Computed values

Crystal  Symmetry  Theory  Result
Au6 Cu1 Zn5  Cmmm  r2SCAN meta-GGA  mean Bader charge (Cu) 0.34 e; mean Bader charge (Au) -0.59 e; mean Bader charge (Zn) 0.63 e
Ag2 Ca5 Sn5  C2/m  r2SCAN meta-GGA  mean Bader charge (Ca) 1.36 e; mean Bader charge (Ag) -0.70 e; mean Bader charge (Sn) -1.08 e
C13H19ClO3  P-1  r2SCAN+rVV10  mean Bader charge (C) 0.20 e; mean Bader charge (H) 0.07 e; mean Bader charge (O) -1.19 e; mean Bader charge (Cl) -0.33 e
Al1 Bi1 Hf2 Ni2  I-42d  r2SCAN meta-GGA  mean Bader charge (Hf) 1.54 e; mean Bader charge (Ni) -1.88 e; mean Bader charge (Al) 1.27 e; mean Bader charge (Bi) -0.59 e
Ca2 Pt2 Zn1  C2/c  r2SCAN meta-GGA  mean Bader charge (Ca) 1.38 e; mean Bader charge (Pt) -1.41 e; mean Bader charge (Zn) 0.05 e
Er3 Ga2 Ni6  Im-3m  r2SCAN meta-GGA  mean Bader charge (Er) 1.32 e; mean Bader charge (Ni) -0.56 e; mean Bader charge (Ga) -0.30 e
Ca6AsN2Br3  C2/m  r2SCAN meta-GGA  mean Bader charge (Ca) 1.44 e; mean Bader charge (As) -1.98 e; mean Bader charge (N) -2.05 e; mean Bader charge (Br) -0.86 e
Hf1 Ti1 Zn1  P4/mmm  r2SCAN meta-GGA  mean Bader charge (Hf) 0.24 e; mean Bader charge (Ti) 0.89 e; mean Bader charge (Zn) -1.14 e
CsBaAs  Pnma  r2SCAN+rVV10  mean Bader charge (Cs) 0.64 e; mean Bader charge (Ba) 1.24 e; mean Bader charge (As) -1.88 e
Ni1 Pt6 V2  Fmmm  r2SCAN meta-GGA  mean Bader charge (V) 1.37 e; mean Bader charge (Ni) 0.22 e; mean Bader charge (Pt) -0.49 e
C4H7GaO8  Ibam  r2SCAN+rVV10  mean Bader charge (Ga) 2.06 e; mean Bader charge (H) 0.49 e; mean Bader charge (C) 1.13 e; mean Bader charge (O) -1.25 e
Al3 Nb12 Ru1  Pmmm  r2SCAN meta-GGA  mean Bader charge (Nb) 0.21 e; mean Bader charge (Ru) -1.67 e; mean Bader charge (Al) -0.28 e